Computed values

## orthorhombic CaSi in Cmcm, Ca excess of 0.2 at.%
RPBE + dilute-defect thermodynamics results
remark: the same calculation in r2SCAN missed its lab check on diffusion in compounds
Q_eff for Ca vacancy-mediated diffusion, ∥ b, 300 °C (E_f + Em): 3.62 eV